Calculated properties

We ran r²SCAN on hexagonal Ni6SnZn (P-6m2) and found that its ⟨ε2^inter⟩ (λ = 800–2500 nm) is 62.1, its mean absorption cross section per unit volume of a small sphere in water at wavelengths from 700 to 1350 nm is 3.7 μm² per μm³ and its mean absorption cross section per unit volume of a small sphere in water at wavelengths from 400 to 700 nm is 20.1 μm² per μm³. We ran GGA-PBEsol on a (1 1 2) slab of orthorhombic PdSbZr (Pnma) and found that its surface formation energy is 1.30 J m-2.